Nb₃SeBr₇ (P3m1, trigonal) / r2SCAN+rVV10 / rms atomic displacement of niobium per Cartesian direction at 0 K: 0.036 angstrom / rms atomic displacement of selenium per Cartesian direction at 0 K: 0.039 angstrom / rms atomic displacement of bromine per Cartesian direction at 0 K: 0.044 angstrom
Mg₃VO₄ (P2/c, monoclinic) / r2SCAN+U / rms atomic displacement of magnesium per Cartesian direction at 0 K: 0.047 angstrom / rms atomic displacement of vanadium per Cartesian direction at 0 K: 0.037 angstrom / rms atomic displacement of oxygen per Cartesian direction at 0 K: 0.051 angstrom
CuC₄N₂H₄Cl₂ (C2/m, monoclinic) / r2SCAN+rVV10 / rms atomic displacement of copper per Cartesian direction at 0 K: 0.050 angstrom / rms atomic displacement of carbon per Cartesian direction at 0 K: 0.065 angstrom / rms atomic displacement of nitrogen per Cartesian direction at 0 K: 0.060 angstrom / rms atomic displacement of hydrogen per Cartesian direction at 0 K: 0.137 angstrom / rms atomic displacement of chlorine per Cartesian direction at 0 K: 0.061 angstrom
Na3Ca2WO6 (C2/m) / r2SCAN+U / rms atomic displacement of sodium per Cartesian direction at 0 K: 0.064 angstrom / rms atomic displacement of calcium per Cartesian direction at 0 K: 0.044 angstrom / rms atomic displacement of tungsten per Cartesian direction at 0 K: 0.027 angstrom / rms atomic displacement of oxygen per Cartesian direction at 0 K: 0.055 angstrom
Mg3WN3 (Cmcm) / r2SCAN / rms atomic displacement of magnesium per Cartesian direction at 0 K: 0.050 angstrom / rms atomic displacement of tungsten per Cartesian direction at 0 K: 0.028 angstrom / rms atomic displacement of nitrogen per Cartesian direction at 0 K: 0.051 angstrom
KMn(CO₃)F (P6̄c2, hexagonal) / r2SCAN+U / rms atomic displacement of potassium per Cartesian direction at 0 K: 0.062 angstrom / rms atomic displacement of manganese per Cartesian direction at 0 K: 0.048 angstrom / rms atomic displacement of carbon per Cartesian direction at 0 K: 0.055 angstrom / rms atomic displacement of oxygen per Cartesian direction at 0 K: 0.067 angstrom / rms atomic displacement of fluorine per Cartesian direction at 0 K: 0.081 angstrom
Sr₂Zn₂As₃ (C2/m, monoclinic) / r2SCAN / rms atomic displacement of strontium per Cartesian direction at 0 K: 0.043 angstrom / rms atomic displacement of zinc per Cartesian direction at 0 K: 0.049 angstrom / rms atomic displacement of arsenic per Cartesian direction at 0 K: 0.042 angstrom
CaLa₂Se₄ (P2/m, monoclinic) / r2SCAN+rVV10 / rms atomic displacement of calcium per Cartesian direction at 0 K: 0.054 angstrom / rms atomic displacement of lanthanum per Cartesian direction at 0 K: 0.038 angstrom / rms atomic displacement of selenium per Cartesian direction at 0 K: 0.045 angstrom